Q: What does DFT (PBEsol) give for Ta2HfGe3C6 (P3m1)?
A: The formation energy per atom is 0.28 eV per atom.

Q: What does r2SCAN meta-GGA give for MnCu2Ga (#123) (remark: not the ground state)?
A: The formation energy per atom is -0.10 eV per atom.